antifluorite Mg₂C
functional: hybrid DFT (HSE06)
calculated band gap: 1.40 eV

Be₄Se₃S [Pmn2₁]
functional: hybrid DFT (HSE06)
calculated band gap: 4.18 eV

PrRu₂Si₂ (praseodymium ruthenium silicide) [Fddd]
functional: DFT (r2SCAN)
remark: 4f levels left out
calculated band gap: 0.00 eV

Mg₃CdS₄ (magnesium cadmium sulfide) [P4̄3m]
functional: hybrid DFT (HSE06)
calculated band gap: 3.77 eV